Calculated properties

Q: What does EAM (force field) give for Mo2NiPt (space group Pmm2, #25) ((1,1) superlattice)?
A: The elastic Debye temperature is 157.3 K.

Task: estimate the EAM (force field) result for TiTaCo (space group Fmmm, #69).
Answer: elastic Debye temperature 251.9 K

Q: What does PET-OMat-S (machine-learned potential) give for SrMgPH (space group P-6m2, #187)?
A: The elastic Debye temperature is 386.2 K.

Q: What does PET-OMat-S+D3(BJ) (machine-learned potential) give for MgHgCd2Se4 (space group I-4) (1 + 1 superlattice)?
A: The elastic Debye temperature is 175.0 K.